Calculated properties

Formula	System	Method	Remark	Net spin moment (charge state 0) [μB]	Length of the H atom's shortest bond, to O (charge state 0) [Å]	Intrinsic atomic orbital (IAO) charge of the H atom (charge state 0) [e]	Largest Hirshfeld spin of one atom, on Hf (charge state 0) [μB]
H_i near the o-HfO2(100)/a-SiO2 interface	amorphous SiO2 layer, 1.9 Å away from interface 1, bonded to 1 oxygen when the charge is +1 and to 1 silicon when it is -1	HSE06	one site in one model; the H stays a proton, with its electrons on the stack's own atoms	1	0.970	0.41	0.46